First-principles data

compound, system, functional, remark, result
the reaction CCHCHCC* → CHCC* + CHC* on Cu(111), -, optB88-vdW//rev-vdW-DF2, not checked against measurements, energy of reaction with all species adsorbed separately 1.55 eV
reaction CHCHC* → CHC* + CH* on Al/Cu-terminated η2-CuAl(001) (axes b < c < a), -, RPBE//rev-vdW-DF2, not checked against measurements, energy of reaction with all species adsorbed separately 0.39 eV
bare Co(0001), "reaction F* + SiMe3* → SiMe3F (ligand's removal by a reducing agent's fragment; following SiMe3F → SiMe3* + F*; the grafted Si is bonded to three Co of the surface), 0.84 nm² cell", RPBE//r2SCAN+rVV10, not checked against measurements, ΔE_rxn (separated products) -1.28 eV
RhCl(CO)₂(a) → Rh(CO)₂(a) + Cl(a) on the Rh(100) facet, -, optB88-vdW//rev-vdW-DF2, this method puts whole depositions too far uphill, energy of reaction with all species adsorbed separately -0.47 eV
SiClN(CH₃)₂* → N(CH₃)₂* + SiCl* on the Mo/Si-terminated tetragonal MoSi₂(110) surface, -, rev-vdW-DF2, not checked against measurements, energy of reaction with all species adsorbed separately 0.37 eV
reaction Ni(tmeda)Cl2* + Al(CH3)2* → Ni(tmeda)Cl* + Al(CH3)2Cl* on Ni(111), tmeda: tetramethylethylenediamine, r2SCAN+rVV10//rev-vdW-DF2, this method puts whole depositions too far uphill; a bond is so stretched that an adsorbate may be little more than its pieces; a pose with a barely broken bond is lower, energy of reaction with all species adsorbed separately -0.90 eV
reaction Ti(CH2)(CH3)Cp2* → Ti(CH3)Cp2* + CH2* on N/Ti-terminated TiN(100), -, r2SCAN+rVV10//rev-vdW-DF2, this method puts whole depositions too far uphill, energy of reaction with all species adsorbed separately 0.19 eV
PF₂* dissociation to PF* + F* on the RuAl(110) surface exposing both Al and Ru, -, RPBE//rev-vdW-DF2, not checked against measurements, energy of reaction with all species adsorbed separately 0.01 eV
MoN(PF₃)₃* → MoN(PF₃)₂* + PF₃* on the Mo/N-terminated β-Mo₂N(001) surface, -, RPBE//rev-vdW-DF2, this method puts whole depositions too far uphill; the program warned about an electronic state, energy of reaction with all species adsorbed separately 0.16 eV
"amorphous Si₃N₄ with F and NH surface densities of 4.3 and 4.3 nm⁻², respectively", "etch step (*N)2(*NH)SiF + COF2(g) → (*N)2SiF2 + *NH(COF) (COF2 breaking the Si-N back bond (to *NH)), cleavage of the 1.69 Å bond of the Si initially coordinated by F at 1.59 Å and N at 1.69, 1.80 and 1.84 Å, cell area 1.16 nm²", HSE06-D3(BJ)//r2SCAN+rVV10, "not checked against measurements; its edge-sharing tetrahedra may be unusually reactive; one patch of a glass that a learned potential made; one site of one small amorphous model; other bonds change too; the path runs on past a lower adduct; the surface is metastable, as it has a lower form", product energy relative to the separated reactants 0.86 eV
Ge(111) with one H on each top Ge atom, "etch step (*Ge)GeI3 → *GeI + GeI2(g) (GeI2 leaving; once the site has reacted with 2 HI), 1.25 nm² slab cell", r2SCAN+rVV10, not checked against measurements, reaction energy with the adsorbed products as the final state 0.26 eV
reaction Si3H8* → SiH3SiHSiH3* + H* on Si-terminated PtSi(011) (axes b < a < c) precovered with 3.8 CH2CHCH2 per nm², slab cell with a surface area of 1.58 nm², RPBE//rev-vdW-DF2, not checked against measurements, energy of reaction with all species adsorbed separately -0.12 eV
Ta(110) with 0.8 Br per nm² on its terrace, "etch step *TaBr3 + *Br → TaBr4(g) (the Ta is an adatom, and takes Br from the terrace), 1.23 nm² cell", rev-vdW-DF2//r2SCAN+rVV10, not checked against measurements; the open-shell product is less sure, reaction energy including product desorption 5.77 eV; desorption energy of the gas-phase product from its most stable adsorbed configuration found 5.30 eV
the reaction NH* + O* → OH* + N* on Al-terminated Ni2Al3(10-11), -, optB88-vdW//rev-vdW-DF2, not checked against measurements, energy of reaction with all species adsorbed separately 0.35 eV
reaction Al(N(CH3)2)3* + ZrCpCl3* → Al(N(CH3)2)3Cl* + ZrCpCl2* on Al-terminated D023-ZrAl3(110), -, rev-vdW-DF2, this method puts whole depositions too far uphill, energy of reaction with all species adsorbed separately -0.11 eV
reaction MoF₅* + SiH₃* → MoF₄* + SiH₃F* on the Si-terminated Mo₅Si₃(110) surface, -, r2SCAN+rVV10//rev-vdW-DF2, this method puts whole depositions too far uphill, energy of reaction with all species adsorbed separately 0.01 eV